bare amorphous HfO2, surface Hf atom (bonded to 5 O, and to Cl of the adsorbate; 1.9 Å below the adsorbate-free surface's top heavy atom) beside reacted HfCl4 (split into Cl3Hf (on Hf and O) and Cl (on Hf)), coverage 0.84 per nm² / PBEsol ΔSCF on r²SCAN+rVV10 geometries (remark: its lab check passed, but had no case like this; one small patch, and a learned potential made the glass; other products may be lower; less sure for a transition metal in a compound) / Hf 4f7/2 BE shift from the substrate signal: -0.17 eV